Simulation summary

With r2SCAN+rVV10, we obtain for Ti2AlN(0001) [P6_3/mmc]/Cu2O(111) [Pn-3m] (remark: this method failed a lab check: work of separation) an ideal work of separation (W_sep) of 5.47 J/m2. With r2SCAN with HSE06 band edges, we obtain for NbB on BeTe(110) (remark: this method failed its lab check) an electron Schottky barrier of 1.68 eV and a hole Schottky barrier of 0.73 eV. Calculations on Mo3Ga(100) [Pm-3n]/SiO2(001) [I-42d] with r2SCAN+rVV10 yield a shortest interatomic distance across the interface of 2.14 Å and an interfacial dipole energy of -2.39 eV. Calculations on AgAlS2(110) [I-42d]/MgGeP2(110) [I-42d] with r2SCAN+rVV10 with HSE06 band edges (remark: not checked against measurements) yield a valence band lineup (AgAlS2 measured from MgGeP2) of -0.88 eV and a conduction band lineup (AgAlS2 measured from MgGeP2) of 0.23 eV.